Formula; System; Theory; Remark; Mean Cl-Ni ICOHP (added Cl bonded to 1 Al and 1 Ni) [eV]; Mean Cl-Ni bond order ICOBI (added Cl bonded to 1 Al and 1 Ni); Mean Cl-Al ICOHP (added Cl bonded to 1 Al and 1 Ni) [eV]; Mean Cl-Al bond order ICOBI (added Cl bonded to 1 Al and 1 Ni)
NiAl (110) surface, bare before adsorption, with 4.3 × 10¹⁴ Cl atoms/cm² adsorbed; cell area 0.92 nm²; r2SCAN+rVV10; from a provisional projection; -1.11; 0.18; -4.76; 0.57